Computed values

glassy InGaZnO$_{4}$, Zn atom (bonded to 4 O and 1 H; to 4 O without the defect; 1.99 Å from the defect) at interstitial H (charge -1; as H on metal; nearest metals In at 1.8 Å, Zn at 2.0 Å, Ga at 2.9 Å, Ga at 3.0 Å and Ga at 3.2 Å) by LAK on r2SCAN geometries (remark: such values missed their lab check; a learned potential made the glass; usually not the lowest form at this charge; includes a lasting rearrangement of the glass) => C_Q(⁶⁷Zn) 22.1 MHz